Calculated properties

## sillimanite (Al2SiO5) [No. 62], neutral Si vacancy, 32-atom cell, from the pure elements
PBE results
formation energy E_f: 14.60 eV

## InAlO3 [No. 161], neutral In vacancy, 40-atom cell, from the pure elements
PBE results
formation energy E_f: 7.68 eV

## HfZrSiGeO8 [I-4m2], neutral O vacancy (next to 1 Si), 36-atom cell, from the pure elements
PBE results
remark: doubtful: it includes the strain energy of another functional's geometry
formation energy E_f: 5.46 eV

## RuCuAl4 [R-3m], neutral Ru vacancy, 24-atom cell, from the pure elements
MS2 results
remark: doubtful: it includes the strain energy of another functional's geometry
formation energy E_f: 1.47 eV

## ordered Hf0.5Zr0.5O2 [No. 11], neutral Hf vacancy, 24-atom cell, from the pure elements
PBE results
remark: doubtful: it includes the strain energy of another functional's geometry
formation energy E_f: 17.20 eV

## tetragonal BaTiO3 [P4mm], neutral O vacancy (next to 1 Ti), 30-atom cell, from the pure elements
vdW-DF results
remark: doubtful: it includes the strain energy of another functional's geometry
formation energy E_f: 5.71 eV

## CaGa4O7 [C2/c], neutral Ga vacancy (site 2 of 2), 24-atom cell, from the pure elements
PBEsol+D3(BJ) results
remark: doubtful: it includes the strain energy of another functional's geometry
formation energy E_f: 9.95 eV

## willemite-II Si3N4 [No. 220], neutral N vacancy, 28-atom cell, Si-rich
PET-OMat-S (machine-learned potential) results
formation energy E_f: 2.67 eV

## LaYNb2O8 [No. 5], neutral O vacancy (site 1 of 4), 24-atom cell, from the pure elements
PBEsol results
formation energy E_f: 5.76 eV

## CuCrS2 [R3m], neutral Cr vacancy, under +3% of biaxial strain in the (0001) plane, 28-atom cell, from the pure elements
PBEsol results
formation energy E_f: 1.83 eV

## Fe3CoB2 [No. 42], neutral Co on the Fe site (next to 4 B, 4 Co and 7 Fe), 36-atom cell, from the pure elements
PET-OMat-S (machine-learned potential) results
formation energy E_f: 0.06 eV

## ordered Zr0.2Ti0.8N [No. 87], neutral O interstitial defect, 30-atom cell, from the pure elements
PBEsol results
formation energy E_f: 1.33 eV

## InAl2P3 [No. 44], neutral P vacancy (next to 2 Al and 2 In), 30-atom cell, from the pure elements
RPBE results
remark: doubtful: it includes the strain energy of another functional's geometry
formation energy E_f: 2.68 eV

## MoSSe [No. 187], neutral Se on the S site, 24-atom cell, from the pure elements
PET-OMat-S (machine-learned potential) results
remark: doubtful: it includes the strain energy of another functional's geometry
formation energy E_f: 0.38 eV

## ScAl5N6 [No. 146], neutral N vacancy (site 2 of 4), 24-atom cell, from the pure elements
PBE results
remark: doubtful: it includes the strain energy of another functional's geometry
formation energy E_f: 4.65 eV

## V2HfSi [No. 225], neutral Hf on the vanadium site, 32-atom cell, from the pure elements
PBE results
remark: doubtful: it includes the strain energy of another functional's geometry
formation energy E_f: 1.26 eV

## Si2N2O [Cmc21], neutral Si vacancy, 30-atom cell, from the pure elements
revPBE+D3(BJ) results
remark: doubtful: it includes the strain energy of another functional's geometry
formation energy E_f: 12.06 eV

## Bi2O2Se [No. 139], neutral Se vacancy, 25-atom cell, from the pure elements
PBEsol results
formation energy E_f: 2.67 eV

## ordered Hf0.5Ti0.5Si2 [No. 38], neutral Ti vacancy, under -2.4% of biaxial strain in the (010) plane (on the ordered crystal's own axes), 30-atom cell, from the pure elements
PET-MAD-S 1.6 (machine-learned potential) results
formation energy E_f: 3.03 eV

## ordered Sn0.5Ge0.5O2 [No. 65], neutral Ge on the Sn site, 24-atom cell, from the pure elements
r2SCAN results
remark: doubtful: it includes the strain energy of another functional's geometry
formation energy E_f: 0.51 eV

## Mo4S4Se3Te [No. 156], neutral Se vacancy (site 1 of 3), 36-atom cell, from the pure elements
PBE+D3(BJ) results
formation energy E_f: 2.93 eV

## Os3Sn15O14 [No. 8], neutral Cu interstitial defect, 32-atom cell, from the pure elements
r2SCAN results
formation energy E_f: 2.61 eV

## CsRbGeF6 [No. 216], neutral Cs vacancy, 36-atom cell, from the pure elements
PBE results
formation energy E_f: 7.13 eV

## SnSi2C3 [No. 156], neutral C on the Si site (site 2 of 2), 54-atom cell, from the pure elements
PBEsol results
formation energy E_f: 4.60 eV

## gamma-InSe, neutral In vacancy (site 2 of 2), 28-atom cell, In-rich
PBE+D3(BJ) results
remark: doubtful
formation energy E_f: 2.22 eV

## D03 Fe3Si, neutral Fe on the Si site, 32-atom cell, Fe-rich
PET-OMat-S (machine-learned potential) results
formation energy E_f: 0.32 eV

## FeNiN [P4/mmm], neutral Fe-on-Ni antisite, 24-atom cell, from the pure elements
MACE-MPA-0 (machine-learned potential) results
formation energy E_f: 0.13 eV

## Y2C2IBr, neutral Br on the I site in a sheet, 24-atom cell, from the pure elements
PET-OMAD-S (machine-learned potential) results
formation energy E_f: -0.66 eV

## YAuSn [No. 186], neutral Y on the Au site, 36-atom cell, from the pure elements
r2SCAN results
formation energy E_f: 2.56 eV

## Au5CuSn6 [No. 148], neutral N interstitial defect, 24-atom cell, from the pure elements
r2SCAN results
formation energy E_f: 1.72 eV

## AlGa2P3 [No. 119], neutral Al vacancy, 30-atom cell, from the pure elements
r2SCAN results
remark: doubtful: it includes the strain energy of another functional's geometry
formation energy E_f: 5.37 eV

## In2Al2Se3Te3, neutral Te on the Se site (next to 1 Al and 2 In) in a sheet, 20-atom cell, from the pure elements
AM05 results
remark: doubtful: it includes the strain energy of another functional's geometry
formation energy E_f: 0.64 eV